First-principles data

At the r2SCAN meta-GGA level, K2NaHgF6 (P21/c) shows a total magnetic moment per atom of 0.1 μ_B/atom.
At the r2SCAN+U level, AgNiNpO6 (P-31c, No. 163) shows a total magnetic moment per atom of 0.0 μ_B/atom.
At the r2SCAN meta-GGA level, Nb2Fe3Ru (R-3m) shows a total magnetic moment per atom of 0.0 μ_B/atom.
According to r2SCAN meta-GGA, Zr2TaPd9 (P4/mmm) has a total magnetic moment per atom of 0.1 μ_B/atom.
According to r2SCAN meta-GGA, Ti4MnCo3 (P4/mmm) has a total magnetic moment per atom of 0.3 μ_B/atom.
According to r2SCAN+U, CoCrNiO4 (P4_122, No. 91) has a total magnetic moment per atom of 0.1 μ_B/atom.
According to r2SCAN meta-GGA, CoInPdSc (F-43m, No. 216) has a total magnetic moment per atom of 0.0 μ_B/atom.
According to r2SCAN meta-GGA, CeIr2P2Th (P-3m1, No. 164) has a total magnetic moment per atom of 0.0 μ_B/atom.
At the r2SCAN+rVV10 level, Bi3Ca2La3 (P6_3/mcm, No. 193) shows a total magnetic moment per atom of 0.2 μ_B/atom.
According to r2SCAN+U, CoLa2O10Ti3 (I-4m2, No. 119) has a total magnetic moment per atom of 0.0 μ_B/atom.
According to r2SCAN meta-GGA, CrIn2Rh4Sc (P4/mmm, No. 123) has a total magnetic moment per atom of 0.0 μ_B/atom.
According to r2SCAN+U+rVV10, Br6GaTiTl2 (P-1, No. 2) has a total magnetic moment per atom of 0.0 μ_B/atom.